First-principles data

## orthorhombic Br1 F2 U1 (Cmcm)
r²SCAN+U results
net magnetization: 0.75 μB/atom

## cubic Ba2 In1 O6 Rh1 (Fm3̄m)
r2SCAN results
net magnetization: 0.20 μB/atom

## rhombohedral Cr1 Rb1 Se2 (R3m)
r2SCAN results
net magnetization: 0.75 μB/atom

## monoclinic Co1 O5 Sc1 Sr2 (P2₁)
r²SCAN+U results
net magnetization: 0.00 μB/atom

## CrTa2Te6 (C2/m)
r²SCAN+rVV10 results
net magnetization: 0.00 μB/atom

## monoclinic Ir1 Ni6 Zn3 (P2₁/m)
r2SCAN results
net magnetization: 0.00 μB/atom

## rhombohedral Br6 Mo1 Na2 (R3̄)
r²SCAN+U+rVV10 results
net magnetization: 0.22 μB/atom

## tetragonal Ca2 O4 V1 (I4̄2d)
r²SCAN+U results
net magnetization: 0.00 μB/atom